We ran HSE06 on cesium sodium calcium bromide (Cs2NaCaBr5) in No. 36 and found that its calculated minimum vertical gap between the valence and conduction bands is 5.36 eV, its calculated band-gap energy (incl. SOC) is 5.20 eV and its calculated minimum direct band gap with spin-orbit coupling is 5.20 eV. When K2PbCuF8 in P-1 is calculated with r2SCAN, the calculated minimum vertical gap between the valence and conduction bands is 2.02 eV and the calculated band-gap energy (incl. SOC) is 1.95 eV. When ordered GaSb0.25As0.75 in No. 215 is calculated with HSE06, the calculated minimum vertical gap between the valence and conduction bands is 0.83 eV, the calculated band-gap energy (incl. SOC) is 0.67 eV and the calculated minimum direct band gap with spin-orbit coupling is 0.67 eV. As measured, GaSb0.25As0.75 (alloy, F-43m) has a band gap of 1.08 eV (film, 300 K, photoemission). We ran HSE06 on MgLa6Ge2Se14 in No. 143 and found that its calculated minimum vertical gap between the valence and conduction bands is 2.53 eV, its calculated band-gap energy (incl. SOC) is 2.06 eV and its calculated minimum direct band gap with spin-orbit coupling is 2.39 eV. We ran HSE06 on lanthanum yttrium copper oxide (LaYCu2O4) in No. 164 and found that its calculated minimum vertical gap between the valence and conduction bands is 3.96 eV and its calculated band-gap energy (incl. SOC) is 3.83 eV. When C20H26O16Zn2 in No. 2 is calculated with HSE06, the calculated minimum vertical gap between the valence and conduction bands is 3.73 eV and the calculated band-gap energy (incl. SOC) is 3.69 eV. When RbNdO2 in R-3m is calculated with HSE06 (remark: 4f levels left out), the calculated minimum vertical gap between the valence and conduction bands is 4.90 eV. We ran r2SCAN on Zr3Pd4Sb4 in I-42m and found that its calculated minimum vertical gap between the valence and conduction bands is 1.15 eV and its calculated band-gap energy (incl. SOC) is 0.78 eV.